| formula | space group | system | theory | closest Br-Ta contact [Å] | separation of the bromine atom from the closest ideal Br-neighboring tantalum lattice site [Å] |
|---|---|---|---|---|---|
| tantalum | Im-3m, #229 | point defect Br_i, lowest-energy site, Br coordinated by 6 Ta | r2SCAN meta-GGA | 2.34 | 1.65 |